Computed values

When C5FeSe5 [C2/c, No. 15] is calculated with DFT (LDA), the me* is 3.82 m_e.
When InLiKAs [R3m, No. 160] is calculated with DFT-r2SCAN (remark: doubtful), the me* is 0.34 m_e.
In the lab, unstrained SiC (α, wurtzite, P63mc) shows an electron mass of 0.6 m_e. We ran DFT-r2SCAN on carborundum [P3m1, No. 156] (uniaxially strained by +2% along [1-100]) and found that its me* is 0.35 m_e.
When BiInCs2I6 [R3, No. 146] (+1.5% shear, axes [1-100] and [0001]) is calculated with DFT-PBEsol (remark: doubtful: the cells may differ in a second way, such as a distortion that only some of them made, so their differences needn't come from the stated change), the me* is 0.09 m_e.
When elemental chlorine [Cmce, No. 64] (uniaxially strained by +0.75% along [100]) is calculated with r2SCAN+D3(BJ), the me* is 2.64 m_e.
We ran DFT-HSE06 on TaCs3S4 [I-42m, No. 121] and found that its me* is 0.85 m_e.
We ran DFT (LDA) on C10H6I2N2O4 [P-1, No. 2] (remark: doubtful) and found that its me* is 5.74 m_e.
We ran r2SCAN+rVV10 on C6H18Si2Te [C2/c, No. 15] and found that its me* is 0.74 m_e.